Calculated properties

Task: estimate the r2SCAN meta-GGA result for interstitial H (charge -1) in amorphous In-Ga-Zn oxide (In:Ga:Zn = 1:4:1) (remark: not checked against measurements; a learned potential made the glass; with the core hole its sign may differ; some sites include a lasting rearrangement of the glass; most sites probably have a lower form).
Answer: scatter (1σ) of the initial-state O 1s binding-energy shift (among 32 sites, each averaged over the O within 4 Å of the defect, relative to the same atoms without it) 0.08 eV

Task: estimate the r2SCAN meta-GGA result for an O vacancy holding two H (charge +2) in amorphous 2:1:1 indium-gallium-zinc oxide (remark: not checked against measurements; a learned potential made the glass; with the core hole its sign may differ; some sites include a lasting rearrangement of the glass).
Answer: scatter (1σ) of the initial-state O 1s binding-energy shift (among 8 sites, each averaged over the O other than a hydroxyl's within 4 Å of the defect, relative to the same atoms without it) 0.06 eV